H2O2Zn, two-dimensional (2D) nanosheet by GGA-PBEsol → lowest optical phonon at the zone centre (negative if imaginary) 229.9 cm⁻¹
GePd2 in Pnma, No. 62, keeping the Ni2Ge lattice by SCAN → density of states within about 0.4 eV of the Fermi level 0.263 states/eV per atom
rock-salt SiC in Fm-3m by GGA-PBEsol → density of states within about 0.2 eV of the Fermi level 0.142 states/eV per atom, energy relative to the P63mc structure 661.0 meV/atom
stannite Cu2HgSe4Sn in I-42m, No. 121, uniaxially strained by +1.5% along [001] by r2SCAN0 → computed band gap 1.14 eV; vs expt.: unstrained Cu2HgSe4Sn (stannite, I-42m): band gap 0.17 eV (300 K, direct)
HfNiSn in F-43m, No. 216, keeping the HfPdSn lattice by r²SCAN (remark: without LO-TO splitting) → highest zone-center phonon frequency 182 cm-1
Ga4Ni in I4/mmm, No. 139 by GGA-PBE → formation energy -0.17 eV/atom
BiSb3Se3Te3, two-dimensional (2D) nanosheet, in-plane uniaxial ε = +3%, ⊥ shortest lattice translation by DFT-LDA (remark: doubtful) → electron affinity 5.17 eV
ordered Hf0.75Zr0.25O2 in P1, No. 1, (001)-plane biaxial strain: +1.5% by r²SCAN → lattice constant a 5.100 Å, lattice constant b 5.130 Å, lattice constant c 5.187 Å, density 9.235 g/cm³, mean distance to the nearest neighbour 2.072 Å, shortest distance from Hf to its first shell of neighbours 2.038 Å